According to HSE06, AuSn (space group P6̄m2, hexagonal) (with the lattice vectors of AuAl) (remark: doubtful) has a mean Fermi velocity of 11.37 10⁵ m/s.
At the GGA-PBEsol level, LiMg (space group P6̄m2, hexagonal) (remark: doubtful) shows a mean Fermi velocity of 8.326 10⁵ m/s.
According to OFR2, YRhC₂ (space group Amm2, orthorhombic) ([010] axis strained uniaxially by -2%) (remark: doubtful) has a mean Fermi velocity of 3.396 10⁵ m/s.
At the r²SCAN level, CaZnGe₂ (space group R3̄m, rhombohedral) (remark: doubtful) shows a mean Fermi velocity of 5.699 10⁵ m/s.
At the GGA-PBEsol level, AuCu3-type LaSn₃ shows a mean Fermi velocity of 6.215 10⁵ m/s, a Drude plasma energy (mean over directions) of 7.087 eV and a resistivity times mean free path, ρλ (mean over directions) of 9.324 10⁻¹⁶ Ω m².
According to GGA-PBEsol, Sc₂AuIn (space group P4/mmm, tetragonal) (at 0.5 gigapascals) (remark: doubtful) has a mean Fermi velocity of 3.186 10⁵ m/s.
At the MS2 level, GeCu (space group P6₃/mmc, hexagonal) (remark: doubtful) shows a mean Fermi velocity of 10.30 10⁵ m/s.
According to LDA, Ba2PdCu (space group R3m) (remark: doubtful) has a mean Fermi velocity of 3.240 10⁵ m/s.
According to LDA, MgAg₂Sn (space group P4/mmm, tetragonal) (remark: doubtful) has a mean Fermi velocity of 10.64 10⁵ m/s.
According to GGA-PBEsol, Bi2Pt (space group Fm-3m) (remark: doubtful) has a mean Fermi velocity of 8.021 10⁵ m/s.
According to HISS, Cd₂AgZn (space group P4mm, tetragonal) (with the lattice vectors of Au₂AgZn) (remark: doubtful) has a mean Fermi velocity of 16.50 10⁵ m/s.
At the rMS-RPBEl level, Mg₃Ca (space group Pm3̄m, cubic) (with the lattice vectors of Mg₃Y) (remark: doubtful) shows a mean Fermi velocity of 7.685 10⁵ m/s.
At the GGA-PBEsol level, ZrAuGa₂ (space group P4/mmm, tetragonal) (remark: doubtful) shows a mean Fermi velocity of 6.402 10⁵ m/s.
At the sX-LDA level, BaGeSi (space group P6̄m2, hexagonal) (remark: doubtful) shows a mean Fermi velocity of 7.120 10⁵ m/s.
At the HSE06 level, Pd3In (space group Pm-3m) (+1.5% biaxial strain in the (111) plane) shows a mean Fermi velocity of 5.231 10⁵ m/s, an energy relative to the unstrained cell of 5.166 meV/atom and a mean in-plane stress, positive in tension of 3.287 GPa.
At the HSE06 level, CaZn₂Sn (space group Fm3̄m, cubic) (remark: doubtful) shows a mean Fermi velocity of 6.073 10⁵ m/s.
According to PBEsol+SOC, Ta2SiGe (space group Amm2) (remark: doubtful) has a mean Fermi velocity of 4.429 10⁵ m/s.
At the r²SCAN level, IrC (space group P63/mmc) (on the lattice of IrB) (remark: doubtful) shows a mean Fermi velocity of 3.426 10⁵ m/s.
According to HSE06, Hf₂CuIr (space group Fm3̄m, cubic) (remark: doubtful) has a mean Fermi velocity of 4.611 10⁵ m/s.
According to HSE06, Ca3Zn (space group P-6m2) (remark: doubtful) has a mean Fermi velocity of 3.941 10⁵ m/s.
At the revTPSS level, Ag2ZnSn (space group Cmmm) (remark: doubtful) shows a mean Fermi velocity of 9.877 10⁵ m/s.
At the r²SCAN level, Ti2VAu (space group P4/mmm) shows a mean Fermi velocity of 3.334 10⁵ m/s, a Drude plasma energy (mean over directions) of 4.893 eV, a Drude plasma energy (in the basal plane) of 5.296 eV, a Drude plasma energy (along c) of 3.966 eV, a resistivity times mean free path, ρλ (mean over directions) of 8.390 10⁻¹⁶ Ω m² and a resistivity times mean free path, ρλ (in the basal plane) of 7.334 10⁻¹⁶ Ω m².
According to GGA-PBEsol, NiP (space group Cmcm, orthorhombic) has a mean Fermi velocity of 6.520 10⁵ m/s.
At the GGA-PBEsol level, BaSr₂Zn (space group P4mm, tetragonal) (remark: doubtful) shows a mean Fermi velocity of 2.873 10⁵ m/s.